CdMgSeTe in #160, element: Mg
functional: r2SCAN, with a core hole
average Mg 2p3/2 binding energy (core-hole method): 50.59 eV
site-to-site spread in Mg 2p3/2 binding energy (max − min): 0.00 eV